| Crystal | Symmetry | Case | Functional | Remark | Result |
|---|---|---|---|---|---|
| C4Hf3N2Zr3 | P-3m1, No. 164 | neutral C antisite on the N site, 36-atom supercell, referenced to the pure elements | PBEsol | - | E_f 2.02 eV |
| CaGeO6Se (11-20) surface | P312, No. 149 | 7.3-Å-thick slab | rVV10 | - | electron affinity (EA) 5.01 eV |
| Cu2ZnSiSe3Te | Cm | Mg substituting for Cu, 1 in 8 | HSE06 | doubtful: it includes the strain energy of another functional's geometry | ΔE_sub -0.16 eV |
| GaN6Sc3Y2 (100) surface | C2/m, No. 12 | 6.9-Å-thick slab | HSE06 | - | electron affinity (EA) 1.66 eV |
| Fe4PtRh | F-43m, No. 216 | neutral Fe antisite on the Rh site, 24-atom supercell, referenced to the pure elements | SOGGA11 | doubtful: it includes the strain energy of another functional's geometry | E_f 0.23 eV |
| Co2Cu5 | C2/m, No. 12 | - | r²SCAN | - | E_f 0.08 eV per atom |
| PtRhTiZn (100) surface | I-4m2, No. 119 | 10.0-Å-thick slab | vdW-DF2 | - | computed VBM–CBM gap 0.00 eV |
| Ge3Mo2Si3W | Cm, No. 8 | vanadium substitutional on Mo (next to 6 Ge and 4 Si), substitution level 1/6 | LDA | - | DOS within ~0.4 eV of EF 0.241 states/eV per atom |
| MgRh2Si | Fm-3m, No. 225 | - | r²SCAN | - | DOS within ~0.2 eV of EF 0.301 states/eV per atom; mean Fermi speed 4.867 10⁵ m/s |
| AsRu2S2Sb | P21, No. 4 | - | AK13 | doubtful | direction-averaged hole mass mh (harmonic mean) 1.066 m_e |
| Ca4Ag3AuPb8 | I-42m | - | r2SCAN+SOC | - | DOS within ~0.4 eV of EF 0.450 states/eV per atom |
| BiF6Rb (11-20) surface | R-3, No. 148 | 7.8-Å-thick slab | PBEsol | - | electron affinity (EA) 6.50 eV |
| La2OSn | - | (001)-cut slab, approximately 9 Å thick, indexed in the ordered unit cell, with Y on the outermost La sites | HSE06 | doubtful | work function 3.82 eV |
| Ti3SnC | Cmcm | neutral C vacancy, 30-atom cell | HSE06 | - | DOS within ~0.4 eV of EF 0.533 states/eV per atom |
| Ag2O4Se (001) surface | Fddd, No. 70 | 6.3-Å-thick slab | HISS | - | computed VBM–CBM gap 4.04 eV |
| Mn5Ti3V4Zr4 | I4mm, No. 107 | - | PBEsol | - | magnetization M 0.02 μB/atom |
| Ca2CdMgP4Sr2 | Cm, No. 8 | - | PET-OMat-S (machine-learned potential) | - | compression modulus 44 GPa |
| AlMo6Pt | P-4m2, No. 115 | neutral Pt vacancy defect, 32-atom simulation cell | HSEsol | - | DOS within ~0.4 eV of EF 0.558 states/eV per atom |
| Cl5Cs2NbSe | I4mm, No. 107 | Br substitutional on Se, substitution level 1/4 | MS0 | doubtful: it includes the strain energy of another functional's geometry | ΔE_sub -0.78 eV |
| AgCu2 (11-20) surface | P-3m1, No. 164 | 6.7-Å-thick slab | rev-vdW-DF2 | doubtful | work function 4.53 eV |
| ordered Hg0.25Mg0.75Te | Pmm2, No. 25 | - | PET-OMat-S (machine-learned potential) | - | V/N 35.1 Å^3/atom |
| MnAu5Cu | P4/mmm | neutral Mn interstitial, 28-atom cell | HSE06 | - | DOS within ~0.4 eV of EF 0.243 states/eV per atom; degree of spin polarisation around EF -14.19 %; total spin moment ms of the cell 23.29 μ_B; maximum spin magnetic moment on a single atom 4.607 μ_B |
| Au7Pt | Fm-3m, No. 225 | neutral Au vacancy defect (next to 12 Au), 32-atom host supercell, Pt-rich regime | r2SCAN+SOC | - | E_f 0.43 eV |
| Al3Cd2InO8 | Cm, No. 8 | Ag substitutional on Cd (site 2 of 2), substitution level 1/4 | r²SCAN | - | computed E_LUMO − E_HOMO 0.375 eV |